{"compound": "Pd7Te3", "space_group": "C2/m, no. 12", "method": "r²SCAN, from the optical spectrum", "conduction-electron plasma energy [eV]": 3.85}
{"compound": "Mg6Ti2TaO5N4", "space_group": "P-3m1, no. 164", "method": "r²SCAN, from the optical spectrum", "conduction-electron plasma energy [eV]": 3.36}
{"compound": "L12 Mg3In", "space_group": "Pm-3m", "method": "r²SCAN, from the optical spectrum", "conduction-electron plasma energy [eV]": 7.81}
{"compound": "Na4PtIn", "space_group": "P63/mmc, no. 194", "method": "r²SCAN, from the optical spectrum", "conduction-electron plasma energy [eV]": 4.92}
{"compound": "Ti4CN3", "space_group": "R-3m, no. 166", "method": "r²SCAN, from the optical spectrum", "conduction-electron plasma energy [eV]": 6.32}
{"compound": "Sc17Ti18N36", "space_group": "C2/m", "method": "r²SCAN, from the optical spectrum", "conduction-electron plasma energy [eV]": 3.24}
{"compound": "GaMo4O6", "space_group": "P4/mbm", "method": "r²SCAN, from the optical spectrum", "conduction-electron plasma energy [eV]": 3.09}
{"compound": "Cs6AuCd", "space_group": "Amm2, no. 38", "method": "r²SCAN, from the optical spectrum", "conduction-electron plasma energy [eV]": 1.65}